1. clean W(110), full inhibitor layer of tris(dimethylamino)(methyl)silane (bound by SiMe(NMe2)3 → SiC5H15N2* + C2H6N*), 1.48 nm² slab cell, inhibitor loading 1.3 molecules/nm²: rev-vdW-DF2//r2SCAN+rVV10 (remark: r2SCAN+rVV10 missed its lab check on layers' densities and losses) reaction energy per molecule, averaged over the layer -2.88 eV, reaction energy for returning the most weakly bound molecule to the layer -2.26 eV
2. amorphous HfO2 with 6.7 OH per nm², full inhibitor layer of HCOOH (bound by HCOOH + OH* → CHO2* + H2O), 1.19 nm² cell, 6.7 molecules per nm²: HSE06-D3(BJ)//r2SCAN+rVV10 (remark: r2SCAN+rVV10 missed its lab check on layers' densities and losses; one patch of a glass that a learned potential made) reaction energy per molecule, averaged over the layer -0.34 eV, reaction energy for returning the most weakly bound molecule to the layer 0.33 eV